Q: What does PBEsol give for SnLaSe in P4/nmm?
A: The density of states N(E) averaged over approximately EF ± 0.4 eV is 0.538 states/eV per atom.

Task: estimate the r2SCAN+D3(BJ) result for N_S in Cu₂MgSiS₂Se₂ in C2 (sublattice concentration 1/8).
Answer: calculated largest eigenvalue gap in the neighborhood of the Fermi level 1.778 eV and calculated electronic gap between occupied and empty levels 0.000 eV

Q: What does HSE06 give for W_V (next to 4 Al and 8 V) in Al₃V₅ in C2/m (sublattice concentration 1/20)?
A: The ΔE_sub is 0.4 eV.

Q: What does PBEsol+DMFT give for the (111) surface of L12 PtNi3 in Pm-3m (4.2 Å film)?
A: The calculated band-gap energy is 0.0 eV.